amorphous Al2O3 with 7.2 OH per nm², inhibitor layer of tris(dimethylamino)(methyl)silane (bound by SiMe(NMe2)3 + H* → SiC5H15N2* + C2H7N), 1.11 nm² cell by ωB97M-V//r2SCAN+rVV10 (remark: r2SCAN+rVV10 missed its lab check on layers' densities and losses; one patch of a glass that a learned potential made; the slab has a lower form) → reaction energy per added molecule (from 0 to 0.9 per nm²) -1.51 eV